Calculated properties

At the PBE level, N_O (3-fold site) in M'-type YTaO₄ (3.12% N) shows a lattice constant a of 5.150 Å, a lattice constant b of 5.547 Å, a lattice constant c of 5.337 Å, a mean distance from the doped site to its nearest neighbour of 1.952 Å and a change in volume per atom of 0.445 %.

According to PBE, ordered In₀.₅Ga₀.₂₅Al₀.₂₅N (space group P3m1) has a lattice constant a of 3.366 Å, a lattice constant c of 11.07 Å, a density of 5.845 g/cm³, a mean distance to the nearest neighbour of 1.993 Å and a shortest distance between two atoms of 1.878 Å.